Calculated properties

[r2SCAN+U] cubic manganous nitrate (space group Pa-3, No. 205): elastic shear modulus = 10 GPa, elastic modulus = 28 GPa
[r2SCAN] CaAl2O4 (space group P21): elastic shear modulus = 50 GPa, elastic modulus = 126 GPa
[r2SCAN] monoclinic Co₂Al₉ (space group P2₁/c, No. 14): elastic shear modulus = 83 GPa, elastic modulus = 201 GPa
[r2SCAN+U] rhombohedral Mg₈Mn₃O₁₁ (space group R-3m, No. 166): elastic shear modulus = 110 GPa, elastic modulus = 270 GPa